DFT results

Compound & Space group & Functional & Result \\
\hline
ThMg$_{16}$Al$_{12}$(100) & No. 217 & r2SCAN & work function φ 3.93 eV \\
RuIn$_{31}$P$_{32}$ & No. 35 & r2SCAN+rVV10 & magnetic moment per atom 0.00 μB/atom \\